Task: estimate the PBEsol0+SOC result for IrAgK$_{2}$H$_{6}$ (space group P$\bar{3}$m1).
Answer: elastic stiffness c33 142.7 GPa, elastic stiffness c44 3.43 GPa and VRH Poisson's ratio 0.282

Task: estimate the GGA-PBEsol result for Rh$_{2}$NbW$_{5}$ (space group P$\bar{4}$m2).
Answer: elastic stiffness c33 544.3 GPa, elastic stiffness c44 82.34 GPa, VRH Poisson's ratio 0.320, polycrystalline longitudinal elastic wave velocity v$_{l}$ 5.288 km/s, shear sound speed (polycrystalline) 2.722 km/s and θ$_{D}$ from elastic constants 364.3 K

Q: What does GGA-PBEsol give for InY$_{3}$Mg$_{2}$ (space group P$\bar{3}$m1)?
A: The elastic stiffness c33 is 120.0 GPa, the elastic stiffness c44 is 25.71 GPa, the Drude plasma energy ħω_p averaged over directions is 2.589 eV, the bare in-plane plasma frequency ω$_{p}$,ab is 2.625 eV, the Drude plasma energy ħω_p along the c axis is 2.515 eV and the orientationally averaged ρλ figure of merit is 21.32 10⁻¹⁶ Ω m².

Q: What does GGA-PBEsol give for V$_{2}$HfScP$_{2}$ (space group I4mm)?
A: The elastic stiffness c33 is 340.5 GPa, the elastic stiffness c44 is 106.4 GPa, the VRH Poisson's ratio is 0.255, the polycrystalline longitudinal elastic wave velocity v$_{l}$ is 6.524 km/s, the shear sound speed (polycrystalline) is 3.741 km/s and the θ$_{D}$ from elastic constants is 504.7 K.

Task: estimate the GGA-PBEsol result for TiW$_{2}$C$_{3}$ (space group I4/mmm).
Answer: elastic stiffness c33 751.2 GPa, elastic stiffness c44 149.8 GPa, VRH Poisson's ratio 0.248, polycrystalline longitudinal elastic wave velocity v$_{l}$ 7.091 km/s, shear sound speed (polycrystalline) 4.106 km/s and θ$_{D}$ from elastic constants 627.0 K

Q: What does GGA-PBEsol give for PtAgNaBr$_{6}$ (space group P312)?
A: The elastic stiffness c33 is 20.40 GPa, the elastic stiffness c44 is 3.15 GPa, the VRH Poisson's ratio is 0.401, the polycrystalline longitudinal elastic wave velocity v$_{l}$ is 2.102 km/s, the shear sound speed (polycrystalline) is 0.856 km/s and the θ$_{D}$ from elastic constants is 94.00 K.

Task: estimate the GGA-PBEsol result for RbLiMoO$_{4}$ (rubidium lithium molybdate) (space group I$\bar{4}$).
Answer: elastic stiffness c33 23.49 GPa, elastic stiffness c44 7.17 GPa, VRH Poisson's ratio 0.281, polycrystalline longitudinal elastic wave velocity v$_{l}$ 3.288 km/s, shear sound speed (polycrystalline) 1.814 km/s and θ$_{D}$ from elastic constants 228.0 K

Task: estimate the GGA-PBEsol result for SrKP (space group R$\bar{3}$m).
Answer: elastic stiffness c33 50.71 GPa, elastic stiffness c44 16.35 GPa, VRH Poisson's ratio 0.283, polycrystalline longitudinal elastic wave velocity v$_{l}$ 4.223 km/s, shear sound speed (polycrystalline) 2.324 km/s and θ$_{D}$ from elastic constants 239.5 K

Q: What does WC give for MgNa$_{2}$H$_{4}$ (space group I4/mmm)?
A: The elastic stiffness c33 is 60.33 GPa, the elastic stiffness c44 is 25.27 GPa, the VRH Poisson's ratio is 0.201, the polycrystalline longitudinal elastic wave velocity v$_{l}$ is 6.637 km/s, the shear sound speed (polycrystalline) is 4.061 km/s and the θ$_{D}$ from elastic constants is 579.2 K.

Q: What does WC give for CsNCO (space group R3m)?
A: The elastic stiffness c33 is 26.10 GPa, the elastic stiffness c44 is 1.86 GPa, the VRH Poisson's ratio is 0.402, the polycrystalline longitudinal elastic wave velocity v$_{l}$ is 2.635 km/s, the shear sound speed (polycrystalline) is 1.068 km/s and the θ$_{D}$ from elastic constants is 121.0 K.

Task: estimate the GGA-PBEsol result for InMg$_{8}$ (space group I4/mmm).
Answer: elastic stiffness c33 56.73 GPa, elastic stiffness c44 24.54 GPa, VRH Poisson's ratio 0.285, polycrystalline longitudinal elastic wave velocity v$_{l}$ 5.093 km/s, shear sound speed (polycrystalline) 2.792 km/s and θ$_{D}$ from elastic constants 328.8 K

Task: estimate the SOGGA result for MgGa$_{2}$Se$_{4}$ (magnesium gallium selenide) (space group P$\bar{4}$2m).
Answer: elastic stiffness c33 49.76 GPa, elastic stiffness c44 21.59 GPa, VRH Poisson's ratio 0.300, polycrystalline longitudinal elastic wave velocity v$_{l}$ 3.780 km/s, shear sound speed (polycrystalline) 2.022 km/s and θ$_{D}$ from elastic constants 231.5 K

Q: What does GGA-PBEsol give for AuVTi$_{2}$ (space group P4/mmm)?
A: The elastic stiffness c33 is 193.0 GPa, the elastic stiffness c44 is 71.16 GPa, the Drude plasma energy ħω_p averaged over directions is 4.898 eV, the bare in-plane plasma frequency ω$_{p}$,ab is 5.221 eV, the Drude plasma energy ħω_p along the c axis is 4.180 eV and the orientationally averaged ρλ figure of merit is 8.124 10⁻¹⁶ Ω m².

Task: estimate the GGA-PBEsol result for IrRuBaGe$_{2}$ (space group I$\bar{4}$m2).
Answer: elastic stiffness c33 84.45 GPa, elastic stiffness c44 60.65 GPa, Drude plasma energy ħω_p averaged over directions 3.572 eV, bare in-plane plasma frequency ω$_{p}$,ab 2.968 eV, Drude plasma energy ħω_p along the c axis 4.546 eV and orientationally averaged ρλ figure of merit 20.43 10⁻¹⁶ Ω m²

Task: estimate the GGA-PBEsol result for PbO2 (space group I41/amd).
Answer: elastic stiffness c33 130.3 GPa, elastic stiffness c44 16.36 GPa, VRH Poisson's ratio 0.392, polycrystalline longitudinal elastic wave velocity v$_{l}$ 4.106 km/s, shear sound speed (polycrystalline) 1.728 km/s and θ$_{D}$ from elastic constants 230.0 K

Q: What does GGA-PBEsol give for RuNbZrC (space group P$\bar{6}$m2)?
A: The elastic stiffness c33 is 406.3 GPa, the elastic stiffness c44 is 54.76 GPa, the VRH Poisson's ratio is 0.331, the polycrystalline longitudinal elastic wave velocity v$_{l}$ is 6.225 km/s, the shear sound speed (polycrystalline) is 3.131 km/s and the θ$_{D}$ from elastic constants is 431.0 K.